Crystal; System; Method; ²⁷Al quadrupolar coupling constant [MHz]; Voronoi atomic spin population ρ [electrons]
aluminum nitride (AlN); C_N-Ga_Al, charge 0, spin 1/2, about C1 symmetry, nucleus: Al with 3 N at 1.88 to 1.91 Å and 1 C at 1.94 Å, 1.94 Å from the atom with the most spin; r2SCAN on HSE06 geometries; 4.28; 0.008
theta-alumina; N_O-Vac_Al, charge +1, spin 1/2, on the Al site with 4 O at a mean 1.77 Å and the O site with 3 Al at a mean 1.83 Å, about C1 symmetry, nucleus: Al with 6 O at 1.85 to 2.00 Å, part of the defect, 2.73 Å from the atom with the most spin; DD-PBE0 on HSE06 geometries; 6.36; 0.000